Calculated properties

Calculations on Ag_Si in beta-Si₃N₄ (P6₃/m) (charge +1, spin 2, about Cs symmetry, nucleus: N with 2 Si at 1.69 to 1.71 Å and 1 Ag at 2.02 Å, 3.35 Å from the atom with the most spin, mean of 2 alike) with DD-PBE0 on HSE06 geometries (remark: the ground state is unsure) yield a ¹⁴N isotropic hyperfine coupling constant of 6.15 MHz, an axial part b of the ¹⁴N hyperfine interaction (A∥ = a_iso + 2b) of 5.68 MHz, a quadrupolar coupling constant C_Q for nitrogen-14 of 3.13 MHz and a local spin population from Voronoi analysis of 0.571 electrons. Calculations on the (Ga_Si + Zr_Si) complex in quartz (SiO₂) (P3₂21) (charge 0, spin 1/2, about C1 symmetry, nucleus: Zr with 4 O at 1.90 to 2.05 Å, part of the defect, 2.05 Å from the atom with the most spin) with r2SCAN on HSE06 geometries (remark: HSE06, which gave the structure, may spread the hole too far) yield an e²qQ/h (⁹¹Zr) of 20.6 MHz and a local spin population from Voronoi analysis of -0.009 electrons. Calculations on the band of the symmetric C-H stretch of CH3 bonded to C (mixed with the antisymmetric C-H stretch of CH2 bonded to two C; one mode per cell) at the reacting site after the step O-H* + Ru(EtCp)2 → O-Ru(EtCp)* + EtCpH on (0001)-oriented α-Al₂O₃ with a hydroxylated surface (15.3 bridging OH sites/nm²) (lateral cell size 1.4 nm²) with DFT-PBEsol (remark: the product may have lower forms) yield an average length of the stretching bonds of 1.104 Å. With RPBE, we obtain for F interstitial at the (114)[11̄0] symmetric tilt GB in C11b WSi₂ (one solute per 0.82 nm² of boundary area) (remark: not checked against measurements; on the faces it's nearly two separate defects) a change in ideal work of separation per segregant atom, Rice-Wang thermodynamic model, segregant at its most favourable site on either fracture surface (negative if embrittling) of -4.09 eV. With DFT (r2SCAN), we obtain for an O atom (bonded to 1 In and 2 Ga; 2.68 Å from the defect) at an O vacancy holding two H (charge 0; as two H on metals; the missing O was bonded to 1 In and 2 Ga; nearest metals Ga at 2.0 Å, In at 2.1 Å, Ga at 2.5 Å, In at 3.0 Å and Ga at 3.4 Å) in a-InGaZnO (In:Ga:Zn = 2:3:1) (remark: not checked against measurements; a learned potential made the glass; with the core hole its sign may differ) an initial-state O 1s core-level binding energy shift relative to the O average in the defect-free film of -0.23 eV and an initial-state O 1s core-level shift (CLS) from the same atom's binding energy in the pristine structure of -0.12 eV. With DFT (r2SCAN), we obtain for an O atom (bonded to 1 In, 2 Ga and 1 Zn; 3.29 Å from the defect) at an O vacancy (charge +2; the missing O was bonded to 2 In, 1 Ga and 1 Zn; nearest metals In at 2.3 Å, In at 2.5 Å, Ga at 2.5 Å, Zn at 2.5 Å and In at 3.3 Å) in a-InGaZnO (In:Ga:Zn = 1:2:1) (remark: not checked against measurements; a learned potential made the glass; without the cell's charged background, about 0.2 eV higher per unit of positive charge; with the core hole its sign may differ) an initial-state O 1s core-level binding energy shift relative to the O average in the defect-free film of 0.16 eV and an initial-state O 1s core-level shift (CLS) from the same atom's binding energy in the pristine structure of 0.07 eV. With rev-vdW-DF2//r2SCAN+rVV10, we obtain for the reaction In(OH)2* + F* → In vacancy + InF(OH)2(g) at a top In atom (originally bonded to 3 O and 3 F) on surface-fluorinated bixbyite In₂O₃(111) (F coverage: 3.4 atoms/nm²) (lateral cell area of 1.78 nm²) (remark: not checked against measurements) an etch product desorption energy of 5.71 eV. With PBEsol on r2SCAN+rVV10 geometries, we obtain for an unsupported w-ZnO(0001) film (P6_3mc, 6 cation layers) (2×2 slab, F⁻ on the positive side and H⁺ on the negative side, each at a coverage of 4 per 36 Å²) (remark: not checked against measurements; the relaxation didn't fully converge; unsure, as the film's gap is nearly or fully closed in r2SCAN+rVV10; without spin, though a triplet is lower in r2SCAN+rVV10; includes the effect of the field from its faces' net charge; the bare film is only metastable) a reaction energy relative to the bare film per pair of charges added to the surfaces, with uptake of HF (negative if favorable) of -0.860 eV. With DFT (r2SCAN), we obtain for a Zn atom (bonded to 4 O; 3.25 Å from the defect) at interstitial H (charge +1; as a hydroxyl; nearest metals Zn at 2.4 Å, In at 2.5 Å, Zn at 2.5 Å, In at 2.6 Å and Zn at 2.7 Å) in a-InGaZnO (In:Ga:Zn = 1:1:4) (remark: not checked against measurements; a learned potential made the glass; includes a lasting rearrangement of the glass; without the cell's charged background, about 0.2 eV higher per unit of positive charge; with the core hole its sign may differ) an initial-state Zn 1s core-level binding energy shift relative to the Zn average in the defect-free film of 0.30 eV and an initial-state Zn 1s core-level shift (CLS) from the same atom's binding energy in the pristine structure of -0.04 eV. With DD-PBE0 on HSE06 geometries, we obtain for the (Nb_Hf + Sr_Hf) complex in m-HfO₂ (charge 0, spin 1/2, about C1 symmetry, nucleus: O with 2 Hf at 2.03 to 2.09 Å, 1 O at 2.08 Å and 1 Sr at 2.37 Å, with the most spin) (remark: this charge is never the stable one) a ¹⁷O A_iso of -51.6 MHz, a ¹⁷O anisotropic hfi parameter (A∥ − a)/2 of -88.0 MHz, a ¹⁷O quadrupole coupling constant of -8.71 MHz and a local spin population from Voronoi analysis of 0.538 electrons. With r2SCAN with semicore states, we obtain for a Zn atom (bonded to 5 O at 1.99 to 2.22 Å) in amorphous In-Ga-Zn oxide (In:Ga:Zn = 2:1:3) (defect-free, quenched sample 3) (remark: such values missed their lab check; a learned potential made the glass) an electric quadrupole interaction constant C_Q(⁶⁷Zn) of 10.0 MHz. Calculations on C2H5 adsorbed on Al/Cu-terminated θ-CuAl2(101) with optB88-vdW//rev-vdW-DF2 (remark: the same calculation in rev-vdW-DF2 missed its lab check) yield a formation energy w.r.t. CH₄(g) + H₂(g) of 0.90 eV. Calculations on a SnS₂ monolayer on a polar CuBiP₂S₆ monolayer (√3×√3 matched to 1×1, rotated by 30°, polar layer strained for commensurability, going from polar dipole away from SnS₂ to polar dipole toward it) with HSE06-D3(BJ) on r2SCAN+rVV10 geometries (remark: not checked against measurements; probably too large, from the D3 term) yield a (E_final − E_initial)/A of -2.87 meV/Å². With r2SCAN+rVV10//rev-vdW-DF2, we obtain for CH₃O* on PF₃-precovered Mo(110), 3.6 PF₃ nm⁻² (simulation cell of 1.12 nm² in the surface plane) (remark: the same calculation in rev-vdW-DF2 missed its lab check on clean surfaces) a formation energy relative to CH₄(g), H₂O(g) and H₂(g) of -0.68 eV and an adsorption energy relative to that on the clean surface (positive = destabilized) of -0.12 eV. With a collision-limit estimate on CCSD(T)//PBE0-D3(BJ), we obtain for the gas-phase reaction VCl3(OEt) → VCl3 + OEt (remark: not checked against measurements; the program warned about an electronic state) a log10 of an upper bound on the high-pressure rate constant in s⁻¹ at 200 °C of -17.8, a log10 of an upper bound on the high-pressure rate constant in s⁻¹ at 300 °C of -11.3 and a log10 of an upper bound on the high-pressure rate constant in s⁻¹ at 400 °C of -6.7. With DFT (r2SCAN), we obtain for an O atom (bonded to 2 Ga and 1 Zn; 3.04 Å from the defect) at interstitial H (charge -1; as a hydroxyl; nearest metals Zn at 2.6 Å, Zn at 2.7 Å, In at 3.0 Å, Ga at 3.5 Å and In at 3.8 Å) in amorphous InGaZnO4 of low density (4.75 g/cm³) (remark: not checked against measurements; a learned potential made the glass; the structure isn't a minimum in HSE06; metals trap two of the electrons, and in HSE06 such forms are almost never as stable as charge +1; includes a lasting rearrangement of the glass; without the cell's charged background, about 0.2 eV higher per unit of positive charge; with the core hole its sign may differ) an initial-state O 1s core-level binding energy shift relative to the O average in the defect-free film of 0.04 eV and an initial-state O 1s core-level shift (CLS) from the same atom's binding energy in the pristine structure of 0.02 eV. With ωB97M-V/C-PCM//B3LYP-D4, we obtain for the wet-etch step in which H₃PO₄ in water breaks the Si-O bond of the SiO₂ cluster model Si(OH)₃-OSi(OH)₃ (associative pathway, 3 additional explicit waters, etchant concentration 1 mol/L) (remark: this method missed its lab check) a Gibbs free energy of association of the separated reactants into the reactant complex at 25 °C of -3.2 kJ mol⁻¹. With transition-state theory on r2SCAN+rVV10, we obtain for a single adsorbed ruthenium atom on (111)-oriented gold strained 3% in biaxial tension (remark: not checked against measurements; the adatom is metastable, as it's lower once it enters or rearranges the surface; only a scale, as the barrier is under 3 kT) a single-path hopping rate in the most favorable direction at 250 °C of 2.2e+11 s⁻¹ and a single-path hopping rate in the most favorable direction at 400 °C of 3.8e+11 s⁻¹. Calculations on an ordered monolayer of the thiol C4H10S (R-SH → RS* + ½ H2, R = butyl) on bare β-Mo2N(001) (5.54 molecules per nm², 1 per cell) with r2SCAN+rVV10 on rev-vdW-DF2 geometries (remark: this kind of calculation missed its lab check; r2SCAN+rVV10's magnetism here may be an artefact; such changes were mostly too negative) yield a work function shift ΔΦ on coating of -1.30 eV. Calculations on an Ti atom inserted into amorphous Si₄O₅N₂ (for q = 0, averaged over cells with only the lowest-energy site of each counted) with HSE06 on r2SCAN geometries (remark: not checked against measurements; a learned potential made the glass) yield an E_sol (ref. free Ti atom) of -3.98 eV. Calculations on O interstitial near the amorphous ZrO₂/amorphous SiO₂ interface (0.4 Å past interface 1 into the amorphous ZrO₂, for q = +2 bound to 1 O + 1 Zr, for q = -2 bound to 1 Si + 1 Zr) with hybrid DFT (HSE06) (remark: one site in one model; a metastable level; includes a wider rearrangement of the stack; not converged with the cell's size; this method missed its lab check; includes rebonding) yield an offset ΔQ of the potential energy minima in the configuration coordinate diagram, 0/-1 of 14.9 amu^½ Å. With r2SCAN+rVV10, we obtain for one Re atom on free-standing single-layer 1H-MoS₂ with a lone substitutional Nb on one Mo position (at the top of the penetration barrier) a shortest Re–Nb distance d_min of 2.71 Å and an E_def of the sheet of 6.41 eV. Calculations on the TS2 structure on the W–O cleavage pathway of WO₂(OH)-OWO₂OH (a molecular model of WO₃) reacting with H₃PO₄ in water (4 further explicit waters, etchant at 1 mol/L, a path on which the metal first binds the new group; at this point: H transfer) with B3LYP-D4/C-PCM yield a W–O distance to the leaving group of 1.945 Å and an imaginary-mode frequency ν_i (magnitude) of 604 1/cm. Calculations on the elementary step CH₂CHCO* + O* → CHCHCO* + OH* on Ni(111) with rev-vdW-DF2 yield a r(C···H) of the scissile bond in the transition structure of 1.44 Å, a H···O distance in the TS geometry (bond making) of 1.28 Å, an imaginary frequency of the transition state (magnitude, rigid slab) of 1569 1/cm, a net atomic Bader charges summed over the adsorbate in the transition state of -1.39 e and a change in forward activation energy on including zero-point energy of -0.14 eV.